DFT results

| formula | theory | zero-field splitting D [MHz] | rhombic splitting E [MHz] | contact coupling a of ¹³C at C1 [MHz] | dipolar coupling b of ¹³C at C1 [MHz] |
|---|---|---|---|---|---|
| 3C-SiC:VV⁰ (back atom: Sn) at ε = (+0.4, −2, −2)% | PBE (216 sites) | 1016 | 51.1 | 86.6 | 18.4 |